Calculated properties

ωB97X-D3(BJ) predicts that the transition state of the gas-phase ligand exchange BBr3 + AlI3 → BBr2I + AlBrI2 (singlet path, step 1 of 2) has a Al-Br distance (bond that the reaction forms) of 2.54 Å and a Al-Br Mayer bond order (bond that the reaction forms) of 0.53.